According to the study of a defect (r2SCAN+rVV10, along one configuration coordinate), tin at the bismuth position (Sn_Bi) in Sr4Bi2O in I4mm has a full width at half height of the defect luminescence band at 300 K of 0.26 eV and a defect electron-phonon coupling strength (Huang-Rhys S) of 10.5.